Task: estimate the DFT-r2SCAN result for a neutral oxygen vacancy in delafossite CrPdO₂ (O-rich).
Answer: formation energy 4.5 eV

Task: estimate the DFT-r2SCAN result for a neutral N vacancy in Mn15FeV4N20 in P-4 (N-rich).
Answer: formation energy 1.7 eV

Q: What does DFT-r2SCAN give for a neutral nitrogen vacancy in Zn₂Mg₂Ba₂B₃As₄N₃ in P1̄, triclinic (N-rich)?
A: The formation energy is 7.7 eV.

Task: estimate the DFT-r2SCAN result for a neutral nitrogen vacancy in Zr₃Sc₂N₆ in C2/m, monoclinic (N-rich).
Answer: formation energy 2.9 eV

Q: What does DFT-r2SCAN give for a neutral N vacancy in ErHfN2 in R-3m (N-rich)?
A: The formation energy is 4.5 eV.

Q: What does DFT-r2SCAN give for a neutral iron vacancy in Pt₃Ni₂Fe in Cmmm, orthorhombic (Fe-rich)?
A: The formation energy is 1.7 eV.

Task: estimate the DFT-r2SCAN result for a neutral calcium vacancy in Sn₆HgCa₂₁Te₂₈ in R3̄, rhombohedral (Ca-rich).
Answer: formation energy 4.6 eV

Task: estimate the r2SCAN+rVV10 result for a neutral germanium vacancy in ordered Sn₀.₁₂₅Ge₀.₈₇₅Te in R3m, rhombohedral (Ge-rich).
Answer: formation energy -0.2 eV